Simulation summary

Task: estimate the PBEsol on r2SCAN geometries result for a recoiling Ga atom in ordered In0.5Ga0.5As (CuAu-ordered zinc blende structure, bonded to 4 As, 144-atom cell at 0 K, kicked about 3° off [001], 55° from pointing at a bonded neighbour, on a line that passes 1.9 Å from the As atom 4.6 Å ahead, one trajectory after a recoil of 14.3 eV) (remark: not checked against measurements).
Answer: total formation energy of the relaxed residual defects 4.25 eV